Task: estimate the SOGGA result for CdHg2ZnTe4 (I-4) (+1.6% biaxial strain in the (001) plane, other dimensions held).
Answer: energy relative to the unstrained cell 4.506 meV/atom and mean in-plane stress, positive in tension 1.418 GPa

Q: What does PBEsol give for hcp aluminum (P63/mmc, No. 194) (+1.6% uniaxial strain along [0001], other dimensions held) (remark: doubtful: the k-mesh, or the interpolation on it, may be too coarse)?
A: The energy relative to the unstrained cell is 2.445 meV/atom and the uniaxial stress, positive in tension is 2.667 GPa.